Calculations on a (11$\bar{2}$0)-oriented rhombohedral SrEuAsI surface (space group R3m, no. 160) (8.9 Å thick) with GGA-PBEsol yield a mean distance to the closest neighbouring atom of 3.000 angstrom, a film thickness t from the outermost nuclear positions of 6.686 angstrom and a separation of the closest pair of atoms of 2.878 angstrom. With PBE+D3(BJ), we obtain for a sheet of rhombohedral ordered GaSe$_{0.5}$S$_{0.5}$ (space group R3m, no. 160) (2 ML) a mean distance to the closest neighbouring atom of 2.419 angstrom, an out-of-plane distance between the outermost atoms of 12.57 angstrom and a mean interlayer distance of 7.826 angstrom. Calculations on a (110)-oriented cubic Li$_{3}$As surface (space group Fm$\bar{3}$m, no. 225) (15.2 Å thick) with GGA-PBE yield a mean distance to the closest neighbouring atom of 2.592 angstrom, a film thickness t from the outermost nuclear positions of 13.35 angstrom and a separation of the closest pair of atoms of 2.504 angstrom. With GGA-PBEsol, we obtain for a (100) film of ZnPtZr$_{4}$ (~11 Å slab cut parallel to {001} of the tetragonal parent structure, with Ti occupying the outermost Zr sites) a mean distance to the closest neighbouring atom of 2.697 angstrom, an out-of-plane distance between the outermost atoms of 8.594 angstrom and a nearest-neighbour distance from a substitution site to the rest of the slab of 2.508 angstrom. Calculations on a (0001)-oriented hexagonal Ru$_{3}$Fe surface (space group P6$_{3}$/mmc, no. 194) (8.3 Å thick) with GGA-PBEsol (remark: doubtful) yield a mean distance to the closest neighbouring atom of 2.481 angstrom, a film thickness t from the outermost nuclear positions of 6.124 angstrom and a separation of the closest pair of atoms of 2.460 angstrom. With GGA-PBE, we obtain for a (100)-oriented t-HfO$_{2}$ surface (14.4 Å thick) a mean distance to the closest neighbouring atom of 2.052 angstrom, a film thickness t from the outermost nuclear positions of 13.21 angstrom and a separation of the closest pair of atoms of 2.017 angstrom. Calculations on a (10$\bar{1}$0)-oriented wurtzite ZnS surface (space group P6$_{3}$mc, no. 186) (6.6 Å thick) with GGA-PBEsol yield a mean distance to the closest neighbouring atom of 2.243 angstrom, a film thickness t from the outermost nuclear positions of 4.745 angstrom and a separation of the closest pair of atoms of 2.205 angstrom. With GGA-PBEsol, we obtain for a (110)-oriented cubic ZrNF surface (space group F$\bar{4}$3m, no. 216) (7.3 Å thick) a mean distance to the closest neighbouring atom of 2.082 angstrom, a film thickness t from the outermost nuclear positions of 6.576 angstrom and a separation of the closest pair of atoms of 1.993 angstrom. Calculations on a (11$\bar{2}$0)-oriented trigonal Al$_{2}$Co surface (space group P$\bar{3}$m1, no. 164) (6.9 Å thick) with GGA-PBEsol yield a mean distance to the closest neighbouring atom of 2.374 angstrom, a film thickness t from the outermost nuclear positions of 5.598 angstrom and a separation of the closest pair of atoms of 2.328 angstrom. With r²SCAN, we obtain for the (10-10) surface of LaYO3 (space group R32) (3.5 Å film) a mean distance to the closest neighbouring atom of 2.173 angstrom, a film thickness t from the outermost nuclear positions of 3.242 angstrom and a separation of the closest pair of atoms of 2.095 angstrom. With DFT-LDA, we obtain for a (110)-oriented fcc Ru surface (13.2 Å thick) a mean distance to the closest neighbouring atom of 2.577 angstrom, a film thickness t from the outermost nuclear positions of 11.66 angstrom and a separation of the closest pair of atoms of 2.515 angstrom. With r²SCAN, we obtain for a sheet of Ge$_{3}$Bi$_{3}$Sb$_{2}$AsSe$_{12}$ a mean distance to the closest neighbouring atom of 2.724 angstrom, an out-of-plane distance between the outermost atoms of 10.68 angstrom, an a of 6.929 angstrom, a Sb–neighbour distance averaged over the 6 closest atoms of 2.890 angstrom and an As–neighbour distance averaged over the 6 closest atoms of 2.813 angstrom. With GGA-PBEsol, we obtain for a (100)-oriented epsilon-SnCu$_{3}$ surface (space group Pmmn, no. 59) (6.4 Å thick) a mean distance to the closest neighbouring atom of 2.610 angstrom, a film thickness t from the outermost nuclear positions of 4.735 angstrom and a separation of the closest pair of atoms of 2.531 angstrom. With GGA-PBEsol, we obtain for a (11-20) film of ordered Ga$_{0.5}$Al$_{0.5}$N (thickness ~8 Å, B replacing the outermost Ga atoms) a mean distance to the closest neighbouring atom of 1.726 angstrom, an out-of-plane distance between the outermost atoms of 5.848 angstrom and a nearest-neighbour distance from a substitution site to the rest of the slab of 1.451 angstrom. With DFT-LDA, we obtain for a (10$\bar{1}$0)-oriented ε-TiO surface (7.1 Å thick) a mean distance to the closest neighbouring atom of 1.990 angstrom, a film thickness t from the outermost nuclear positions of 5.262 angstrom and a separation of the closest pair of atoms of 1.961 angstrom. Calculations on a (10$\bar{1}$0)-oriented rhombohedral ordered Hf$_{0.5}$Zr$_{0.5}$C surface (space group R$\bar{3}$m, no. 166) (3.8 Å thick) with GGA-PBEsol yield a mean distance to the closest neighbouring atom of 2.164 angstrom, a film thickness t from the outermost nuclear positions of 2.315 angstrom and a separation of the closest pair of atoms of 2.140 angstrom. With rev-vdW-DF2, we obtain for a sheet of alpha-GeSe (space group Pnma, no. 62) (1L nanosheet) a mean distance to the closest neighbouring atom of 2.539 angstrom, an out-of-plane distance between the outermost atoms of 2.604 angstrom, an a of 3.958 angstrom and a lattice parameter b of 4.229 angstrom. Calculations on a (100)-oriented baddeleyite-type TiO$_{2}$ surface (14.1 Å thick) with GGA-PBEsol yield a mean distance to the closest neighbouring atom of 1.881 angstrom, a film thickness t from the outermost nuclear positions of 13.41 angstrom and a separation of the closest pair of atoms of 1.776 angstrom. With GGA-PBEsol, we obtain for a (11$\bar{2}$0)-oriented wurtzite HgSe surface (4.3 Å thick) a mean distance to the closest neighbouring atom of 2.554 angstrom, a film thickness t from the outermost nuclear positions of 2.603 angstrom and a separation of the closest pair of atoms of 2.554 angstrom. Calculations on a (11$\bar{2}$0)-oriented trigonal Al$_{3}$CuTi surface (space group P3m1, no. 156) (6.2 Å thick) with GGA-PBEsol yield a mean distance to the closest neighbouring atom of 2.538 angstrom, a film thickness t from the outermost nuclear positions of 4.509 angstrom and a separation of the closest pair of atoms of 2.371 angstrom. With GGA-PBE, we obtain for a (100)-oriented tetragonal MgKSb surface (space group P4/nmm, no. 129) (19.4 Å thick) a mean distance to the closest neighbouring atom of 3.124 angstrom, a film thickness t from the outermost nuclear positions of 17.06 angstrom and a separation of the closest pair of atoms of 2.780 angstrom. With GGA-PBEsol, we obtain for a (010)-oriented monoclinic WTaC$_{2}$ surface (space group C2/m, no. 12) (7.8 Å thick) a mean distance to the closest neighbouring atom of 2.096 angstrom, a film thickness t from the outermost nuclear positions of 6.402 angstrom and a separation of the closest pair of atoms of 2.042 angstrom. Calculations on the (001) surface of stishovite (SiO2) (space group P42/mnm) (5.4 Å film) with GGA-PBE yield a mean distance to the closest neighbouring atom of 1.685 angstrom and a separation of the closest pair of atoms of 1.685 angstrom. With GGA-PBEsol, we obtain for the (10-10) surface of SnGe (space group P63/mmc) (10.0 Å film) a mean distance to the closest neighbouring atom of 2.790 angstrom, a film thickness t from the outermost nuclear positions of 7.258 angstrom and a separation of the closest pair of atoms of 2.701 angstrom. With GGA-PBEsol, we obtain for the (001) surface of RuSbS (space group P21/c) (5.7 Å film) a mean distance to the closest neighbouring atom of 2.380 angstrom, a film thickness t from the outermost nuclear positions of 3.978 angstrom and a separation of the closest pair of atoms of 2.279 angstrom. With DFT-LDA, we obtain for a (11$\bar{2}$0)-oriented rhombohedral Ti$_{2}$CN surface (space group R$\bar{3}$m, no. 166) (7.5 Å thick) a mean distance to the closest neighbouring atom of 2.029 angstrom, a film thickness t from the outermost nuclear positions of 6.012 angstrom and a separation of the closest pair of atoms of 1.971 angstrom. Calculations on a (11$\bar{2}$0)-oriented rhombohedral Ag surface (space group R$\bar{3}$m, no. 166) (4.3 Å thick) with r²SCAN yield a mean distance to the closest neighbouring atom of 2.798 angstrom, a film thickness t from the outermost nuclear positions of 2.776 angstrom and a separation of the closest pair of atoms of 2.768 angstrom. With GGA-PBE, we obtain for a (111)-oriented face-centered cubic Co surface (12.2 Å thick) a mean distance to the closest neighbouring atom of 2.451 angstrom, a film thickness t from the outermost nuclear positions of 10.10 angstrom and a separation of the closest pair of atoms of 2.441 angstrom. With GGA-PBE, we obtain for a (110)-oriented tetragonal HgNa$_{2}$O$_{2}$ surface (space group I4/mmm, no. 139) (7.4 Å thick) a mean distance to the closest neighbouring atom of 2.129 angstrom, a film thickness t from the outermost nuclear positions of 5.089 angstrom and a separation of the closest pair of atoms of 1.987 angstrom. Calculations on a (0001)-oriented rhombohedral Cu$_{3}$InO$_{2}$ surface (space group R$\bar{3}$m, no. 166) (13.1 Å thick) with GGA-PBE yield a mean distance to the closest neighbouring atom of 1.958 angstrom, a film thickness t from the outermost nuclear positions of 10.56 angstrom and a separation of the closest pair of atoms of 1.840 angstrom. With GGA-PBE, we obtain for a (110)-oriented tetragonal Al$_{2}$RhRu surface (space group P4/mmm, no. 123) (4.2 Å thick) a mean distance to the closest neighbouring atom of 2.559 angstrom, a film thickness t from the outermost nuclear positions of 2.107 angstrom and a separation of the closest pair of atoms of 2.557 angstrom. With GGA-PBE, we obtain for a (010)-oriented orthorhombic NiPtGe$_{2}$ surface (space group Pmc2$_{1}$, no. 26) (6.1 Å thick) a mean distance to the closest neighbouring atom of 2.418 angstrom, a film thickness t from the outermost nuclear positions of 4.613 angstrom and a separation of the closest pair of atoms of 2.404 angstrom.